Simulation summary

Al2NiS4 (space group Imma, no. 74) by r2SCAN => rate of change of the band gap with pressure -27.9 meV/GPa, computed hydrostatic deformation potential of the gap (dE_g/dlnV) 2.55 eV, computed slope of the minimum direct gap vs. ln(V/V_0) 2.55 eV, logarithmic derivative of the magnetic moment with respect to volume 0.28, bulk modulus 91.5 GPa
TiP2Se6 (space group R3, no. 146) by r2SCAN+rVV10 => rate of change of the band gap with pressure -102 meV/GPa, computed hydrostatic deformation potential of the gap (dE_g/dlnV) 1.77 eV, computed slope of the minimum direct gap vs. ln(V/V_0) 1.58 eV, bulk modulus 17.4 GPa
CaCoAsO5H (space group P212121, no. 19) by r2SCAN+U => rate of change of the band gap with pressure -5.9 meV/GPa, computed hydrostatic deformation potential of the gap (dE_g/dlnV) 0.58 eV, computed slope of the minimum direct gap vs. ln(V/V_0) 0.76 eV, logarithmic derivative of the magnetic moment with respect to volume 0.00, bulk modulus 97.7 GPa
C4H16I4N2O2Pb (space group P21/c) by r2SCAN+rVV10 => rate of change of the band gap with pressure -73.2 meV/GPa, computed hydrostatic deformation potential of the gap (dE_g/dlnV) 1.28 eV, computed slope of the minimum direct gap vs. ln(V/V_0) 1.28 eV, bulk modulus 17.4 GPa
C34H24N6O10Zn2 (space group P-1, no. 2) by r2SCAN+rVV10 => rate of change of the band gap with pressure 21.8 meV/GPa, computed hydrostatic deformation potential of the gap (dE_g/dlnV) -0.31 eV, computed slope of the minimum direct gap vs. ln(V/V_0) -0.17 eV, bulk modulus 14.3 GPa
orthorhombic CeSrO3 by r2SCAN => rate of change of the band gap with pressure 14.9 meV/GPa, computed hydrostatic deformation potential of the gap (dE_g/dlnV) -1.83 eV, computed slope of the minimum direct gap vs. ln(V/V_0) -1.83 eV, bulk modulus 123 GPa; vs lab value: bulk modulus = 110 GPa (GdFeO3-type perovskite, isothermal, from high-pressure compression)
ZnHgS2 (space group Pna21, no. 33) by r2SCAN => rate of change of the band gap with pressure 36.9 meV/GPa, computed hydrostatic deformation potential of the gap (dE_g/dlnV) -2.49 eV, computed slope of the minimum direct gap vs. ln(V/V_0) -2.49 eV, bulk modulus 67.7 GPa
La2Si3O9 (space group C2/m, no. 12) by r2SCAN => rate of change of the band gap with pressure 26.5 meV/GPa, computed hydrostatic deformation potential of the gap (dE_g/dlnV) -4.31 eV, computed slope of the minimum direct gap vs. ln(V/V_0) -4.31 eV, bulk modulus 163 GPa
Ga2SbTe4 (space group P4/nnc) by r2SCAN+rVV10 => rate of change of the band gap with pressure -85.0 meV/GPa, computed hydrostatic deformation potential of the gap (dE_g/dlnV) 1.87 eV, computed slope of the minimum direct gap vs. ln(V/V_0) 1.98 eV, bulk modulus 22.0 GPa
Cu2HgO4 (space group I41/amd) by r2SCAN => rate of change of the band gap with pressure -24.9 meV/GPa, computed hydrostatic deformation potential of the gap (dE_g/dlnV) 1.49 eV, computed slope of the minimum direct gap vs. ln(V/V_0) 0.98 eV, bulk modulus 59.7 GPa
ullmannite-type IrSbS by r2SCAN => rate of change of the band gap with pressure 6.4 meV/GPa, computed hydrostatic deformation potential of the gap (dE_g/dlnV) -0.98 eV, computed slope of the minimum direct gap vs. ln(V/V_0) -0.79 eV, bulk modulus 151 GPa
PbSnTe2 (space group R3m) by r2SCAN+rVV10 => rate of change of the band gap with pressure -283 meV/GPa, computed hydrostatic deformation potential of the gap (dE_g/dlnV) 8.06 eV, bulk modulus 28.5 GPa